* MgYScHfO6 [R3]: DFT-r2SCAN (remark: without LO-TO splitting) highest zone-center phonon 674 cm⁻¹